DFT results

* gas-phase reaction Hf(CH3O)(MeCp)2(CH3) + cyclo[CH2SiH2CH2SiH2] → Hf(CH2SiH2CH2SiH2(cyclo[CHCHCHCHC(CH3)]))(CH3O)(MeCp)(CH3), second reactant: a molecular model of a carbosilane ring of two Si; surface modeled: a low-k organosilicate: ωB97X-D3(BJ) (remark: another of the model's groups binds in the highest saddle, which may lie too low) activation entropy at 298 K and 1 bar relative to the separated reactants on the singlet surface -194.5 J/(mol K), zero-point energy correction to the activation enthalpy from separated reactants (singlet pathway) 6.1 kJ mol⁻¹
* protolysis AlH(CH$_{3}$)$_{2}$ + HN(CH$_{3}$)$_{2}$ → AlH(N(CH$_{3}$)$_{2}$)(CH$_{3}$) + CH$_{4}$ (gas phase): ωB97X-D3(BJ) activation entropy at 298 K and 1 bar relative to the separated reactants on the singlet surface -174.2 J/(mol K), zero-point energy correction to the activation enthalpy from separated reactants (singlet pathway) -3.8 kJ mol⁻¹
* the gas-phase protolysis Ni(EtCp)2 + HCOOH → Ni(EtCp)(HCOO) + EtCpH, EtCpH: 1-ethylcyclopentadiene: ωB97X-D3(BJ) Δ‡S at 298 K and 1 bar (triplet path, vs. separated reactants) -172.9 J/(mol K), zero-point correction to the triplet barrier height measured from the separated reactants -11.5 kJ mol⁻¹
* gas-phase reaction of Ir(hfac)(CO)$_{2}$ with NH$_{3}$ to give IrH(hfac)(NH$_{2}$)(CO)$_{2}$, hfac: hexafluoroacetylacetonate: ωB97X-D3(BJ) activation entropy at 298 K and 1 bar relative to the separated reactants on the singlet surface -136.1 J/(mol K), zero-point energy correction to the activation enthalpy from separated reactants (singlet pathway) -5.2 kJ mol⁻¹